compound & system & method & remark & segregation energy from the same sort of site in bulk Al3Sc (negative if bound) (most stable site) [eV] \\
\hline
P substituting for Al at the Σ11 (113)[1-10] symmetric tilt grain boundary in L12 Al3Sc & 0.9 solute atoms per nm² & RPBE & not checked against measurements & -0.61 \\